Calculated properties

LAK on r2SCAN geometries gives an O atom (bonded to 1 In, 1 Ga and 1 Zn at 1.85 to 2.21 Å) in InGaZnO₄ (amorphous, low density, 5.24 g/cm³) (pristine structure from quench run 1) (remark: such values missed their lab check; a learned potential made the glass) a ¹⁷O QCC (C_Q) of 4.39 MHz.